Calculated properties

ordered SnS0.5Se1.5 in No. 8, free-standing 2D crystal, 1-layer-thick film | PBEsol+D3 (remark: doubtful) | CBM depth below vacuum 5.28 eV
(10-10)-oriented AlGaCu2O4 surface in No. 164, slab thickness = 12.6 Å | HSE03 | CBM depth below vacuum 3.55 eV
(110)-oriented LiSi2N3 surface in No. 36, slab thickness = 13.7 Å | r2SCAN meta-GGA | CBM depth below vacuum 1.56 eV
NaZnAs in P4/nmm, (100) surface, 4.1 Å film | DFT (PBEsol) | CBM depth below vacuum 2.78 eV
(11-20)-oriented ordered In0.5Al0.5N surface in No. 156, slab thickness = 10.0 Å | DFT (PBE) | CBM depth below vacuum 4.31 eV
rhombohedral antimony(III) selenide, free-standing 2D crystal, 2-layer stack | PBE+D3(BJ) | CBM depth below vacuum 4.90 eV; vs expt.: Sb2Se3 (Pnma): electron affinity = 4.15 eV
4H-cadmium diiodide in No. 186, free-standing 2D crystal, 1-layer-thick film | PBE+D3(BJ) | CBM depth below vacuum 3.83 eV
(11-20)-oriented magnesium germanium nitride surface in No. 156, slab thickness = 6.5 Å | DFT (PBE) | CBM depth below vacuum 4.03 eV
wurtzite AlN in P63mc, (11-20) surface, 7.8 Å film | DFT-LDA | CBM depth below vacuum 3.27 eV; vs expt.: AlN (wurtzite, P63mc): electron affinity = 1.9 eV (298 K)
(010)-oriented Ga3P2As surface in No. 44, slab thickness = 11.8 Å | revPBE | CBM depth below vacuum 3.89 eV
InGa2N3 in Cm, (010) surface, 10.0 Å film | DFT (PBE) | CBM depth below vacuum 4.45 eV
Bi2O2ClBr in P21/m, sheet, 1 layer | HSE06@PBE | CBM depth below vacuum 4.46 eV
(001)-oriented rock-salt lead monotelluride surface in No. 225, slab thickness = 9.6 Å | DFT (PBE) | CBM depth below vacuum 3.79 eV; vs expt.: PbTe (cubic, Fm-3m): electron affinity = 4.6 eV (298 K)
1T-germanium(II) iodide, free-standing 2D crystal, 1-layer-thick film | rev-vdW-DF2 | CBM depth below vacuum 3.92 eV
ordered Hf0.5Zr0.5Se2 in No. 12, free-standing 2D crystal, 1-layer-thick film | rev-vdW-DF2 | CBM depth below vacuum 5.29 eV
(100)-oriented Li3PS2Se2 surface in No. 113, slab thickness = 6.2 Å | DFT (PBE) | CBM depth below vacuum 3.46 eV
BAlN2 in P3m1, (11-20) surface, 4.3 Å film | PBE+D4 | CBM depth below vacuum 3.05 eV
MgO in Fm-3m, (110) surface, 10.4 Å film | PBE0@PBE | CBM depth below vacuum 1.92 eV; vs expt.: MgO (Fm-3m): electron affinity = 0.85 eV
(010)-oriented GaIn2Sb3 surface in No. 44, slab thickness = 13.5 Å | DFT-LDA | CBM depth below vacuum 4.33 eV
(10-10)-oriented GaAl5N6 surface in No. 157, slab thickness = 9.4 Å | HSE06@PBE | CBM depth below vacuum 2.65 eV
(010)-oriented AlGa2P3 surface in No. 44, slab thickness = 17.5 Å | DFT (PBE) | CBM depth below vacuum 4.35 eV
(11-20)-oriented scandium orthoaluminate surface in No. 161, slab thickness = 10.1 Å | PW91 | CBM depth below vacuum 2.77 eV
W2MoS6 in No. 8, free-standing 2D crystal, 2-layer stack | DFT-LDA (remark: doubtful) | CBM depth below vacuum 4.43 eV
(0001)-oriented A-lanthanum(III) oxide surface, slab thickness = 12.1 Å | PBE+D3 | CBM depth below vacuum 1.41 eV; vs expt.: La2O3 (P-3m1): electron affinity = 1.9 eV
germanium(II) telluride, (11-20) thin film, thickness: approx. 13 Å | r2SCAN meta-GGA | CBM depth below vacuum 4.10 eV
(010)-oriented ordered Ge0.5Si0.5O2 surface in No. 18, slab thickness = 4.7 Å | DFT (PBE) | CBM depth below vacuum 4.14 eV
(110)-oriented ordered SnS1.5Te0.5 surface in No. 44, slab thickness = 10.9 Å | DFT (PBEsol) | CBM depth below vacuum 5.26 eV
BiSbSeTe2 in No. 160, free-standing 2D crystal, 1-layer-thick film | HSE06@PBE (remark: doubtful) | CBM depth below vacuum 4.22 eV
(11-20)-oriented ordered Sn0.25Si0.25Ge0.5 surface in No. 160, d_slab = 4.1 Å, hydrogen termination | DFT (PBE) | CBM depth below vacuum 3.10 eV
InI in Cmcm, (001) surface, 14.1 Å film | DFT (PBEsol) | CBM depth below vacuum 3.65 eV
MgI2, Cl substituting for I in a sheet, 1 in 24 | HSE06 hybrid DFT | CBM depth below vacuum 2.55 eV
(11-20)-oriented cadmium metaarsenate surface in No. 162, slab thickness = 9.8 Å | HSE06@PBE | CBM depth below vacuum 5.76 eV